Within LDA on r2SCAN+rVV10 geometries, an unsupported monoclinic θ-Al2O3(001) film (C2/m, 6 cation layers) (orientation given in the axes of a 11.8 × 2.9 × 5.6 Å cell, both faces clean) (remark: not checked against measurements) is found to have an energy of the crystal that it was cut from relative to the bulk α (corundum, R-3c) phase of 127.8 meV per cation.